Computed values

Compound, Case, Theory, Remark, Transition level above valence band of bixbyite In2O3 (+4/0) [eV]
substitutional nitrogen on the oxygen site with additional hydrogen in the vicinity of the amorphous Al2O3/bixbyite In2O3(001) interface, 0.1 Å past interface 1 into the bixbyite In2O3, TASK, one site in one model; the passivant doesn't stay bonded at the defect; includes a wider rearrangement of the stack; the same calculation in HSE06 missed its lab check, 0.37